formula & method & shortest interatomic distance across the interface [angstrom] & interface dipole potential [eV] \\
\hline
body-centered cubic Ta(110)/tetragonal ZnGeAs2(110) & r2SCAN+rVV10 & 2.52 & 0.39 \\
Im-3m Cr(100) on Pnnm FeAs2(101) & r2SCAN+rVV10 & 2.44 & -1.00 \\